Computed values

1. amorphous oxide with a metal composition of In:Ga:Zn = 4:2:3, O atom (bonded to 2 In, 1 Ga and 1 Zn; 3.50 Å from the defect) at an O vacancy (charge +2; the missing O was bonded to 2 In, 1 Ga and 1 Zn; nearest metals Zn at 1.8 Å, Ga at 2.5 Å, In at 2.6 Å, In at 2.7 Å and Zn at 3.5 Å): LAK on r2SCAN geometries (remark: such values missed their lab check; a learned potential made the glass; the structure isn't a minimum in HSE06) quadrupole coupling C_Q of ¹⁷O 2.84 MHz